Computed values

| Crystal | Space group | Functional | Energy of mixing ΔE_mix (reference states: Ga3AlSb4 and Ga3AlAs4, both in space group Amm2) [meV/atom] |
|---|---|---|---|
| Ga3AlSbAs3 | Amm2, No. 38 | DFT-r2SCAN | 44.73 |